Simulation summary

formula & system & functional & remark & Gibbs energy of reaction at 25 °C [kJ/mol] \\
\hline
S(O)$_2$(OH)(OOH) + SiH(OH)(SiH$_3$)$_2$ → H$_2$SO$_4$ + Si(OH)$_2$(SiH$_3$)$_2$ (in water) & solutes in molecular (undissociated) form, 1 M in pure water, implicit solvation only & DLPNO-CCSD(T)/CBS//B3LYP-D4 plus ωB97M-V/SMD solvation & checked against only a few measurements & -461.5 \\
H$_3$PO$_4$ + Si(OH)$_3$(OGeF$_3$) → P(O)(OH)$_2$(OGeF$_3$) + Si(OH)$_4$ (in water) & solutes in molecular (undissociated) form, 1 M in pure water, implicit solvation only & PBE0-D3(BJ)/SMD//B3LYP-D4 & checked against only a few measurements & 16.4 \\